Calculations on MgGa2GeN4 (space group I-42m) with r2SCAN+rVV10 yield an average electron effective mass of 0.21 m_0.
Calculations on the yttrium scandium nitride YScN2 (space group Pmmn) ((001) plane strained biaxially by +1.5%) with HSE06 yield a calculated smallest valence-to-conduction band gap at the same k-point of 0.987 eV.
With r²SCAN, we obtain for intermetallic CaAuAg3 (space group I4mm) a wavenumber of the lowest-lying optical phonon at the Brillouin zone centre (negative if imaginary) of 69.42 cm⁻¹.
With HSE06, we obtain for the titanium tin oxide Ti3SnO8 (space group P-43m) a calculated band gap of 3.92 eV.
With GGA-PBEsol, we obtain for the cesium potassium iodide CsK2I3 (space group P-3m1) a hole conductivity effective mass (directional harmonic mean) of 1.149 m_0, a Hill shear modulus of 5.47 GPa, an E_VRH of 14.13 GPa, an elastic stiffness constant C11 of 17.96 GPa and an elastic stiffness constant C12 of 6.27 GPa.
Calculations on wurtzite MgSe (space group P6_3mc) ((10-10) plane strained biaxially by -1.2%) with PET-MAD-S 1.6 (machine-learned potential) yield an E_strained − E_unstrained of 1.640 meV/atom and a half-trace of the in-plane stress tensor (compression negative) of -0.832 GPa.
Calculations on BiMg2Ca4AsSb2 (space group Pm) with GGA-PBEsol yield a vt (polycrystal) of 2.343 km s⁻¹ and an elastic Debye temperature θD of 254.8 K.
With SCAN, we obtain for AlTe (space group Fm-3m) a near-Fermi-level density of states (DOS, window half-width ≈ 0.2 eV) of 0.419 states/eV per atom and an average Fermi velocity of 10.41 10⁵ m/s.
With LDA, we obtain for MgTlO6I (space group P312) an elastic Debye temperature θD of 409.4 K.
With r²SCAN, we obtain for the cesium potassium gold antimonide Cs3K2AuSb2 (space group R-3m) ((0001) plane strained biaxially by +1.2%) a calculated band gap of 1.46 eV.
With LDA, we obtain for the zirconium indium carbide Zr3InC (space group Pm-3m) a near-Fermi-level density of states (DOS, window half-width ≈ 0.2 eV) of 0.500 states/eV per atom.
With vdW-DF3-opt1, we obtain for NbAl3 (space group Pm-3m) a calculated band gap of 0.00 eV. Experimentally, NbAl3 (tI8 (Al3Ti type), I4/mmm) has a band gap of 0 eV (a metal, no gap).
Calculations on intermetallic Zr2AuAl3 (space group R-3m) with r²SCAN yield a lattice constant a of 5.348 Å, a lattice parameter c of 12.84 Å, a ρ of 7.212 g/cm^3 and a nearest-neighbor distance averaged over all atoms of 2.794 Å.
Calculations on In7As2Sb5 (space group R3m) with GGA-PBEsol yield a cell volume per atom of 32.8 A^3/atom.
Calculations on intermetallic Mg4NiRh (space group P2/m) with LDA yield a near-Fermi-level density of states (DOS, window half-width ≈ 0.4 eV) of 0.395 states/eV per atom and a mixing energy relative to Mg2Rh and Mg2Ni in the I4/mmm structure of 1.340 meV/atom.
Calculations on intermetallic Hf2RhCu3 (space group P4mm) with MACE-MPA-0 (machine-learned potential) yield a K0 of 131 GPa.
Calculations on the lead tin sulfide Pb3SnS4 (space group C2/m) ((001) plane strained biaxially by +1.5%) with GGA-PBEsol yield an E_strained − E_unstrained of 3.476 meV/atom and a half-trace of the in-plane stress tensor (compression negative) of 1.492 GPa.
With PBEsol+D3(BJ), we obtain for InGaAsSb (space group P3m1) (remark: doubtful: it includes the strain energy of another functional's geometry) an enthalpy of formation of -0.07 eV/atom.
Calculations on Pt2Pd3Cu (space group P4/mmm) with GGA-PBEsol yield a cell volume per atom of 14.2 A^3/atom.
Calculations on Cs4OBrI (space group I4mm) with r2SCAN+D3(BJ)-ATM (remark: doubtful) yield a mean high-frequency relative permittivity of 2.782 and a zero-frequency electronic refractive index (directional average) of 1.668.
With vdW-DF2, we obtain for γ′-AlNi3 (+2% strain along [001], no Poisson relaxation) (remark: without LO-TO splitting) a highest Γ-point phonon frequency of 275 cm⁻¹.
Calculations on L12 Pt3In (space group Pm-3m) (+0.8% biaxial strain in the (111) plane) with HSE06 yield a near-Fermi-level density of states (DOS, window half-width ≈ 0.2 eV) of 0.578 states/eV per atom, an average Fermi velocity of 4.956 10⁵ m/s, an E_strained − E_unstrained of 2.112 meV/atom and a half-trace of the in-plane stress tensor (compression negative) of 2.555 GPa.
Calculations on intermetallic Cu2IrMg (space group P4/mmm) with RPA@r2SCAN yield an enthalpy of formation of -0.11 eV/atom.
Calculations on intermetallic MgTaRh2 (space group P4/mmm) with TPSS yield an enthalpy of formation of -0.52 eV/atom.
Calculations on Cd6MgSeTe6 (space group R3m) with r²SCAN yield a lattice constant a of 4.580 Å, a lattice parameter c of 78.57 Å, a ρ of 5.387 g/cm^3 and a nearest-neighbor distance averaged over all atoms of 2.791 Å.
With r2SCAN+D3(BJ)-ATM, we obtain for TaCsOCl4 (space group C2) an average electron effective mass of 1.86 m_0.
Calculations on the rubidium gold selenide RbAuSe2 (space group P4/mbm) with r2SCAN+rVV10 yield an average electron effective mass of 0.63 m_0.
With GGA-PBEsol, we obtain for NbCr2Si (space group Ama2) (remark: without LO-TO splitting) a highest Γ-point phonon frequency of 388 cm⁻¹.
With GGA-PBEsol, we obtain for VTa2CN2 (space group Ama2) a K0 of 298 GPa.
With SevenNet-l3i5 (machine-learned potential), we obtain for La2PTe (space group R-3m) an enthalpy of formation of -1.68 eV/atom.
With rev-vdW-DF2, we obtain for Cd6Te5Se (space group Cm) ((010) plane strained biaxially by +2.25%) a calculated band gap of 0.15 eV.
Calculations on the lanthanum aluminum carbide La3AlC (space group Pm-3m) with OFR2 yield a cell volume per atom of 27.5 A^3/atom.